{"compound": "YGeTaO6", "space_group": "P-31m, trigonal", "method": "DFT-LDA", "remark": "doubtful: it includes the strain energy of another functional's geometry", "energy relative to the P-31c ordering [meV atom⁻¹]": 10.57}